Simulation summary

Task: estimate the PBEsol ΔSCF on r2SCAN+rVV10 geometries result for a surface Cu atom (bonded to H and 9 Cu, and to Ge of the adsorbate; 0.1 Å above the adsorbate-free surface's top heavy atom; one of 2 alike) beside intact adsorbed GeH2 on uncovered (111) face of copper (coverage 1.14 × 10¹⁴ cm⁻²) (remark: its lab check passed, but had no case like this; at best metastable, as a reacted form is lower).
Answer: core-level Cu 2p3/2 binding energy (from the Fermi level, calibrated to one measured line) 932.97 eV and core-level Cu 2p3/2 binding-energy shift (relative to the substrate's own line) 0.16 eV